Cu2ZnSiS4 (space group Pc), S vacancy, site 2a at 0.62 0.14 0.99; r2SCAN with HSE06 band edges; transition level above valence band (+2/0): 0.49 eV; transition level below conduction band (+2/0): 2.57 eV; transition level above valence band (0/-1): 2.02 eV; transition level below conduction band (0/-1): 1.04 eV; transition level above valence band (-1/-2): 2.36 eV; transition level below conduction band (-1/-2): 0.69 eV
olivine-type Mg2SiS4 (space group Pnma), interstitial Si; r2SCAN with HSE06 band edges; transition level above valence band (-1/-2): 3.46 eV; transition level below conduction band (-1/-2): 0.57 eV
SrCa2Te3 (space group Immm), point defect Li_Sr; hybrid DFT (HSE06) (remark: further charges may be stable); transition level above valence band (0/-1): 0.05 eV; transition level below conduction band (0/-1): 2.28 eV
CaSi(BO3)2 (space group R-3), point defect V_Ca; r2SCAN with HSE06 band edges; transition level above valence band (+4/+3): 0.24 eV; transition level below conduction band (+4/+3): 7.61 eV; transition level above valence band (-1/-2): 2.47 eV; transition level below conduction band (-1/-2): 5.38 eV